harmonic transition-state theory on rev-vdW-DF2 predicts that c-[C(CH2CH3)(O)CHCHCHCHCH]* → CH3CH2C(O)CHCHCHCHCH* on Mo(110) (remark: this method missed its lab check on barriers) has a 200 °C forward rate constant, log10(k/s⁻¹) of 8.8, a 300 °C forward rate constant, log10(k/s⁻¹) of 9.6, a 400 °C forward rate constant, log10(k/s⁻¹) of 10.1 and a common logarithm of the rate constant of the back reaction in s⁻¹ at 300 °C of 4.3. harmonic transition-state theory on optB88-vdW//rev-vdW-DF2 gives CH2CHCCH* + O* → CHCHCCH* + OH* on Ru(10-15) (remark: the same calculation in rev-vdW-DF2 missed its lab check on barriers) a log10 of the forward rate constant in site⁻¹ s⁻¹ at 200 °C and unit coverages of -1.8, a log10 of the forward rate constant in site⁻¹ s⁻¹ at 300 °C and unit coverages of 0.7, a log10 of the forward rate constant in site⁻¹ s⁻¹ at 400 °C and unit coverages of 2.5 and a 300 °C reverse rate constant per site at unit coverages, log10(k/s⁻¹) of 2.7.